DFT results

- orthorhombic La2Ru in Pnnm, (101)-oriented surface: DFT-PBE work function φ 2.61 eV
- ScZr2Po4Te2 in P2/m, (001) surface: r2SCAN+rVV10 work function φ 5.51 eV